| Crystal | Symmetry | System | Method | Remark | Result |
|---|---|---|---|---|---|
| monoclinic ZnMgPI | Pc, no. 7 | periodic 2/2 multilayer | WC | doubtful: it includes the strain energy of another functional's geometry | formation energy -0.45 eV/atom |
| tetragonal NbSF₂ | P4/mmm, no. 123 | - | PET-MAD-S 1.6 (machine-learned potential) | - | c44 25.18 GPa; highest zone-center phonon frequency of the computed cell 508.1 cm-1 |
| ordered AlSe₀.₅S₀.₅ | - | two-dimensional (2D) nanosheet | BLYP+D3 | doubtful | conduction band minimum below the vacuum level 3.44 eV |
| SnS₂ | - | two-dimensional (2D) nanosheet | LDA | - | conduction band minimum below the vacuum level 5.42 eV |